1. diamond-cubic germanium, substitutional Mn (Mn_Ge), at the measured lattice, charge -1, spin 2, about Cs symmetry, nucleus: Ge with 3 Ge at 2.43 to 2.44 Å and 1 Mn at 2.46 Å, 2.46 Å from the atom with the most spin: r2SCAN on HSE06 geometries (remark: the isotropic part lacks core polarization) isotropic ⁷³Ge hyperfine constant 1.66 MHz, ⁷³Ge axial hyperfine parameter b (defined by A∥ = a + 2b) 0.33 MHz
2. quartz-type germanium dioxide, Y-P pair (Y_Ge–P_Ge), charge +1, spin 1/2, about C1 symmetry, nucleus: Ge with 4 O at 1.73 to 1.81 Å, 1.81 Å from the atom with the most spin: HSE06 (remark: a lower, rearranged state exists; the isotropic part lacks core polarization) isotropic ⁷³Ge hyperfine constant 20.0 MHz, ⁷³Ge axial hyperfine parameter b (defined by A∥ = a + 2b) 0.45 MHz